DFT results

Q: What does r2SCAN give for rhombohedral Y3VO6 (R-3)?
A: The density ρ is 5.06 g/cm3, the E_hull (compound itself excluded from the hull) is 27 meV atom⁻¹ and the E_coh is 6.97 eV/atom.